Formula  Symmetry  Method  Result
Cs2Mn5O9  P-3m1  r²SCAN+U  atomic volume 14.1 Å³ per atom
CaSnF6 (calcium tin fluoride)  R-3, #148  r²SCAN+U  density 3.31 g/cm³
CrSnO4 (chromium tin oxide)  C2/m, #12  r²SCAN+U  maximum local moment m_max 1.81 μB; volume magnetization μ0M 0.36 T; energetic preference for ferromagnetism over the lowest-lying alternative ordering 3 meV per magnetic atom
ordered CsI2.5Br0.5  Pm, #6  HSE06  calculated bandgap 2.95 eV